Computed values

CH3CsN2O (space group No. 19) by r2SCAN+rVV10 (remark: without LO-TO splitting) => highest optical phonon frequency at Γ 3438 cm-1
SrMoF6 (space group No. 2) by r2SCAN+U (remark: without LO-TO splitting) => highest optical phonon frequency at Γ 619 cm-1
NdGeBO5 (space group No. 14) by DFT-r2SCAN (remark: without LO-TO splitting) => highest optical phonon frequency at Γ 1112 cm-1
AgBiZrS4 (space group No. 74) by DFT-r2SCAN (remark: without LO-TO splitting) => highest optical phonon frequency at Γ 334 cm-1
Mg6CoO8 (space group No. 225) by r2SCAN+U (remark: without LO-TO splitting) => highest optical phonon frequency at Γ 591 cm-1
SrBi2PtO6 (space group No. 146) by DFT-r2SCAN (remark: has imaginary modes; without LO-TO splitting) => highest optical phonon frequency at Γ 641 cm-1
Ba3(BO3)As (space group No. 194) by DFT-r2SCAN (remark: without LO-TO splitting) => highest optical phonon frequency at Γ 1197 cm-1
MgCd4O5 (space group No. 82) by DFT-r2SCAN (remark: without LO-TO splitting) => highest optical phonon frequency at Γ 518 cm-1